{"formula": "FeCo4Pt5", "sg": "Pmmm", "xc": "EAM (force field)", "lowest optical phonon frequency at Γ (imaginary shown as negative) [cm-1]": 39.91}
{"formula": "Pt2Cu3", "sg": "P4_2/m", "xc": "PET-OMAD-S (machine-learned potential)", "lowest optical phonon frequency at Γ (imaginary shown as negative) [cm-1]": 84.59}
{"formula": "ScInO", "sg": "R-3m", "xc": "GGA-PBEsol", "lowest optical phonon frequency at Γ (imaginary shown as negative) [cm-1]": 40.67}
{"formula": "BaZnGa", "sg": "P6_3/mmc", "xc": "GGA-PBEsol", "lowest optical phonon frequency at Γ (imaginary shown as negative) [cm-1]": 53.62}
{"formula": "ordered Mg0.5Zn0.5Se", "sg": "Pna2_1", "xc": "PET-OMat-S (machine-learned potential)", "lowest optical phonon frequency at Γ (imaginary shown as negative) [cm-1]": 52.90}
{"formula": "HfTa2Te6", "sg": "C2/m", "xc": "rVV10", "lowest optical phonon frequency at Γ (imaginary shown as negative) [cm-1]": 25.64}
{"formula": "Mg2Si3O8", "sg": "C2/m", "xc": "SevenNet-l3i5 (machine-learned potential)", "lowest optical phonon frequency at Γ (imaginary shown as negative) [cm-1]": 244.5}
{"formula": "Mn2Fe2Co", "sg": "R3m", "xc": "GGA-PBEsol", "lowest optical phonon frequency at Γ (imaginary shown as negative) [cm-1]": 118.7}
{"formula": "TiFeCuAl", "sg": "F-43m", "xc": "PET-OMat-S (machine-learned potential)", "lowest optical phonon frequency at Γ (imaginary shown as negative) [cm-1]": 165.7}
{"formula": "zinc cyanamide (ZnCN2)", "sg": "R-3m", "xc": "GGA-PBEsol", "lowest optical phonon frequency at Γ (imaginary shown as negative) [cm-1]": 180.1, "one-third of the trace of the high-frequency dielectric tensor": 4.975, "directionally averaged long-wavelength refractive index": 2.230, "Δn (ne − no)": 0.863}
{"formula": "IrCo2Pt", "sg": "P4/nmm", "xc": "MACE-MPA-0 (machine-learned potential)", "lowest optical phonon frequency at Γ (imaginary shown as negative) [cm-1]": 95.91}
{"formula": "Hf2NiCu3Al2", "sg": "P3m1", "xc": "GGA-PBEsol", "lowest optical phonon frequency at Γ (imaginary shown as negative) [cm-1]": 102.7}
{"formula": "CsAuClF2", "sg": "C2/m", "xc": "GGA-PBEsol", "lowest optical phonon frequency at Γ (imaginary shown as negative) [cm-1]": 27.58}
{"formula": "Ti6TaCo5", "sg": "Immm", "xc": "GGA-PBEsol", "lowest optical phonon frequency at Γ (imaginary shown as negative) [cm-1]": 120.1}
{"formula": "SrNi4P2", "sg": "Cmmm", "xc": "PET-OMat-S (machine-learned potential)", "lowest optical phonon frequency at Γ (imaginary shown as negative) [cm-1]": 90.12}
{"formula": "ordered Ta0.5Nb0.5N", "sg": "Imm2", "xc": "SevenNet-l3i5 (machine-learned potential)", "lowest optical phonon frequency at Γ (imaginary shown as negative) [cm-1]": 123.9}
{"formula": "Nb2W3Mo4", "sg": "P-3m1", "xc": "PET-OMat-S (machine-learned potential)", "lowest optical phonon frequency at Γ (imaginary shown as negative) [cm-1]": 113.5}
{"formula": "Sr6RhSb2", "sg": "P-62m", "xc": "GGA-PBEsol", "lowest optical phonon frequency at Γ (imaginary shown as negative) [cm-1]": 59.61}
{"formula": "CoNi3Cu4", "sg": "R3m", "xc": "EAM (force field)", "lowest optical phonon frequency at Γ (imaginary shown as negative) [cm-1]": 48.58}
{"formula": "PdNiAuIn2", "sg": "P3m1", "xc": "GGA-PBEsol", "lowest optical phonon frequency at Γ (imaginary shown as negative) [cm-1]": 79.65}
{"formula": "Sc2Co2Si", "sg": "Immm", "xc": "MACE-MPA-0 (machine-learned potential)", "lowest optical phonon frequency at Γ (imaginary shown as negative) [cm-1]": 137.6}
{"formula": "SrInP", "sg": "P4/nmm", "xc": "PET-OMat-S (machine-learned potential)", "lowest optical phonon frequency at Γ (imaginary shown as negative) [cm-1]": 54.58}
{"formula": "ZrTa2NbN4", "sg": "P4mm", "xc": "GGA-PBEsol", "lowest optical phonon frequency at Γ (imaginary shown as negative) [cm-1]": 61.36}
{"formula": "Ti5Co6Ni", "sg": "Immm", "xc": "EAM (force field)", "remark": "doubtful: it relaxed to a cell whose proportions differ from the given one's by over 8%", "lowest optical phonon frequency at Γ (imaginary shown as negative) [cm-1]": 94.46}